Calculated properties

With r2SCAN, we obtain for SrGe2P2 (P42mc) an electron effective mass in the ab plane of 0.31 m_e and an electron effective mass along [001] of 1.3 m_e.